First-principles data

SnGeSe<sub>2</sub> in P4/mmm; DFT (LDA) (remark: doubtful: the cell and its end members may not have kept one structure); energy of mixing from SnSe and GeSe in the Fm-3m structure: 32.56 meV/atom